First-principles data

We ran HSE06 on r2SCAN geometries on a Zn atom (bonded to 5 O; 1.99 Å from the defect) at an O vacancy (charge +2; the missing O was bonded to 1 In and 3 Zn; nearest metals Zn at 2.0 Å, Zn at 2.1 Å, In at 2.3 Å, Zn at 2.6 Å and In at 3.2 Å) in amorphous InGaZnO4 (remark: such values missed their lab check; a learned potential made the glass) and found that its C_Q (e²qQ/h) of ⁶⁷Zn is 21.1 MHz.